Simulation summary

compound	case	method	remark	isotropic hyperfine constant a of yttrium-89 [MHz]	Y-89 axial HFCC b (A∥ = a$_{iso}$ + 2b) [MHz]
cubic Y$_{2}$O$_{3}$	H at an interstitial site, charge 0, spin 1/2, about C3 symmetry, nucleus: Y with 6 O at 2.25 to 2.32 Å, 4.14 Å from the atom with the most spin, mean of 3 alike	DD-PBE0 on HSE06 geometries	this charge is never the stable one; the isotropic part lacks core polarization	-0.18	-0.17